Task: estimate the DFT (r2SCAN) result for SrCu4Al2 (I4/mcm).
Answer: C_abs/V of a small sphere in water (400–700 nm) 23 μm²/μm³ and C_abs/V of a small sphere in water (700–1350 nm) 5.2 μm²/μm³

Task: estimate the DFT (r2SCAN) result for tetragonal Ni2PtIn (I4/mmm).
Answer: C_abs/V of a small sphere in water (400–700 nm) 20 μm²/μm³ and C_abs/V of a small sphere in water (700–1350 nm) 4.3 μm²/μm³

Task: estimate the DFT (r2SCAN) result for orthorhombic LaRu2AlC (Cmcm).
Answer: C_abs/V of a small sphere in water (400–700 nm) 16 μm²/μm³ and C_abs/V of a small sphere in water (700–1350 nm) 5.8 μm²/μm³

Q: What does DFT (r2SCAN) give for tetragonal La2Pt4Ga3Ge (P-4m2)?
A: The C_abs/V of a small sphere in water (400–700 nm) is 23 μm²/μm³ and the C_abs/V of a small sphere in water (700–1350 nm) is 5.2 μm²/μm³.

Q: What does r2SCAN+rVV10 give for tetragonal La4Sb2Te (I-42d)?
A: The C_abs/V of a small sphere in water (400–700 nm) is 17 μm²/μm³ and the C_abs/V of a small sphere in water (700–1350 nm) is 11 μm²/μm³.

Task: estimate the DFT (r2SCAN) result for tetragonal Mo2Ga (I4/mmm).
Answer: C_abs/V of a small sphere in water (400–700 nm) 7.2 μm²/μm³ and C_abs/V of a small sphere in water (700–1350 nm) 4.3 μm²/μm³

Q: What does DFT (r2SCAN) give for tetragonal Mg2PtGa8 (P4/mmm)?
A: The C_abs/V of a small sphere in water (400–700 nm) is 7.1 μm²/μm³ and the C_abs/V of a small sphere in water (700–1350 nm) is 2.0 μm²/μm³.

Q: What does DFT (r2SCAN) give for Mg5Au3Zn (P63/mcm)?
A: The C_abs/V of a small sphere in water (400–700 nm) is 11 μm²/μm³ and the C_abs/V of a small sphere in water (700–1350 nm) is 1.7 μm²/μm³.

Task: estimate the DFT (r2SCAN) result for orthorhombic YMgCu2 (Amm2).
Answer: C_abs/V of a small sphere in water (400–700 nm) 23 μm²/μm³ and C_abs/V of a small sphere in water (700–1350 nm) 4.4 μm²/μm³

Task: estimate the DFT (r2SCAN) result for tetragonal gold (I4/mmm).
Answer: C_abs/V of a small sphere in water (400–700 nm) 32 μm²/μm³ and C_abs/V of a small sphere in water (700–1350 nm) 0.67 μm²/μm³

Q: What does DFT (r2SCAN) give for Zn3Ga3Al (R-3)?
A: The C_abs/V of a small sphere in water (400–700 nm) is 2.9 μm²/μm³ and the C_abs/V of a small sphere in water (700–1350 nm) is 0.81 μm²/μm³.

Q: What does DFT (r2SCAN) give for tetragonal Ca2Ir3ZnGa4 (P-4m2)?
A: The C_abs/V of a small sphere in water (400–700 nm) is 20 μm²/μm³ and the C_abs/V of a small sphere in water (700–1350 nm) is 4.3 μm²/μm³.

Task: estimate the DFT (r2SCAN) result for tetragonal ScAu2Zn2 (I4/mmm).
Answer: C_abs/V of a small sphere in water (400–700 nm) 20 μm²/μm³ and C_abs/V of a small sphere in water (700–1350 nm) 4.7 μm²/μm³

Task: estimate the DFT (r2SCAN) result for tetragonal Pd12ZnBi3 (P4/mmm).
Answer: C_abs/V of a small sphere in water (400–700 nm) 12 μm²/μm³ and C_abs/V of a small sphere in water (700–1350 nm) 3.0 μm²/μm³

Task: estimate the DFT (r2SCAN) result for orthorhombic Ca2In3Ga (Pmm2).
Answer: C_abs/V of a small sphere in water (400–700 nm) 22 μm²/μm³ and C_abs/V of a small sphere in water (700–1350 nm) 4.7 μm²/μm³

Q: What does DFT (r2SCAN) give for monoclinic La3Zr7Ir4 (C2/m)?
A: The C_abs/V of a small sphere in water (400–700 nm) is 15 μm²/μm³ and the C_abs/V of a small sphere in water (700–1350 nm) is 4.9 μm²/μm³.

Q: What does DFT (r2SCAN) give for hexagonal CaAg3Zn2 (P6_3/mmc)?
A: The C_abs/V of a small sphere in water (400–700 nm) is 32 μm²/μm³ and the C_abs/V of a small sphere in water (700–1350 nm) is 2.7 μm²/μm³.

Task: estimate the DFT (r2SCAN) result for orthorhombic Y3IrPd2 (Cmmm).
Answer: C_abs/V of a small sphere in water (400–700 nm) 27 μm²/μm³ and C_abs/V of a small sphere in water (700–1350 nm) 6.7 μm²/μm³

Task: estimate the DFT (r2SCAN) result for CaPt5Sb2 (Immm).
Answer: C_abs/V of a small sphere in water (400–700 nm) 21 μm²/μm³ and C_abs/V of a small sphere in water (700–1350 nm) 5.6 μm²/μm³

Task: estimate the DFT (r2SCAN) result for tetragonal Fe5IrPt2 (I4/mmm).
Answer: C_abs/V of a small sphere in water (400–700 nm) 13 μm²/μm³ and C_abs/V of a small sphere in water (700–1350 nm) 5.1 μm²/μm³

Task: estimate the DFT (r2SCAN) result for monoclinic NiPtSb4 (P2/m).
Answer: C_abs/V of a small sphere in water (400–700 nm) 9.1 μm²/μm³ and C_abs/V of a small sphere in water (700–1350 nm) 3.5 μm²/μm³

Q: What does DFT (r2SCAN) give for rhombohedral TaZn3Ga3 (R-3m)?
A: The C_abs/V of a small sphere in water (400–700 nm) is 11 μm²/μm³ and the C_abs/V of a small sphere in water (700–1350 nm) is 8.5 μm²/μm³.

Task: estimate the DFT (r2SCAN) result for hexagonal PdIn2Ga3 (P6_3/mmc).
Answer: C_abs/V of a small sphere in water (400–700 nm) 6.4 μm²/μm³ and C_abs/V of a small sphere in water (700–1350 nm) 1.4 μm²/μm³

Task: estimate the DFT (r2SCAN) result for CsCl-type TaRu.
Answer: C_abs/V of a small sphere in water (400–700 nm) 8.1 μm²/μm³ and C_abs/V of a small sphere in water (700–1350 nm) 7.5 μm²/μm³